Computed values

molybdenum impurity at the (11-21)[1-100] symmetric tilt boundary in hexagonal close-packed ruthenium, substituting for Ru on the boundary plane, one solute atom per 0.84 nm² | r2SCAN meta-GGA (remark: this method missed its lab check) | energy of the segregated solute minus that of the solute on a substitutional site in bulk Ru -0.13 eV